Simulation summary

ordered Hf0.5Zr0.5O2 (P21), Na replacing Hf, chemically ordered alloy by G0W0 from r²SCAN + r²SCAN relaxation energies (remark: the host's gap may be too narrow; the carriers probably lie mostly on the host's atoms; a doubtful quasiparticle; not converged with the cell's size; not checked against measurements) => (0/-) defect level above the top of the valence band 0.56 eV